The recoil ejection of F from the surface of initially bare Cu(111), then modified (added F: 4.6 per nm²) (kick along the outward normal to the F atom, which has 3 F-Cu bonds to the surface and is outermost, 0.66 nm² cell at 0 K, one trajectory after a recoil of 4.279 eV) was studied in r²SCAN molecular dynamics (remark: the fragment may still share charge with the slab where its flight was stopped), where its greatest force pulling the F back equals 2.40 eV/Å, its rise of the F at the greatest force equals 0.80 Å, its angle of its flight from the normal (as the F comes clear) equals 1 degrees, its kinetic energy of its lateral motion (as the F comes clear) equals 0.00 eV, its kinetic energy of the slab (as the F comes clear) equals 0.06 eV and its largest displacement in the slab (as the F comes clear) equals 0.11 Å. The recoil ejection of F from the surface of Si(100)-(2×1), with one Cl on each dimer atom, then modified (Cl replaced by F: 1.7 per nm²) (kick along the outward normal to the F atom, which has 1 F-Si bond to the surface and lies 0.44 Å below the highest atom, 1.18 nm² cell at 0 K, one trajectory after a recoil of 6.889 eV) was studied in r²SCAN molecular dynamics, where its greatest force pulling the F back equals 4.14 eV/Å, its rise of the F at the greatest force equals 0.45 Å, its angle of its flight from the normal (as the F comes clear) equals 18 degrees, its kinetic energy of its lateral motion (as the F comes clear) equals 0.07 eV, its kinetic energy of the slab (as the F comes clear) equals 0.34 eV and its largest displacement in the slab (as the F comes clear) equals 0.42 Å. Within r²SCAN molecular dynamics, the recoil ejection of F from the surface of rearranged form of amorphous SiO2 with OH, then modified (added HF: 0.7 per nm²) (one trajectory with 9.178 eV imparted along the outward normal to F lying 1.47 Å below the uppermost atom and held to the surface by 1 F-Si bond, 1.45 nm² surface cell at 0 K) (remark: a learned potential made the glass) is found to have a greatest force pulling the F back of 4.35 eV/Å, a rise of the F at the greatest force of 0.62 Å, an angle of its flight from the normal (as the F comes clear) of 21 degrees, a kinetic energy of its lateral motion (as the F comes clear) of 0.25 eV, a kinetic energy of the slab (as the F comes clear) of 0.33 eV and a largest displacement in the slab (as the F comes clear) of 0.45 Å. The recoil ejection of F from the surface of initially bare TiN(100), then modified (N replaced by 3 F: 5.6 per nm²) (kick along the outward normal to the F atom, which has 1 F-Ti bond to the surface and lies 0.02 Å below the highest atom, 0.71 nm² cell at 0 K, one trajectory after a recoil of 8.328 eV) was studied in r²SCAN molecular dynamics (remark: the fragment may still share charge with the slab where its flight was stopped), where its greatest force pulling the F back equals 2.86 eV/Å, its rise of the F at the greatest force equals 1.25 Å, its angle of its flight from the normal (as the F comes clear) equals 33 degrees, its kinetic energy of its lateral motion (as the F comes clear) equals 0.76 eV, its kinetic energy of the slab (as the F comes clear) equals 0.37 eV and its largest displacement in the slab (as the F comes clear) equals 0.49 Å.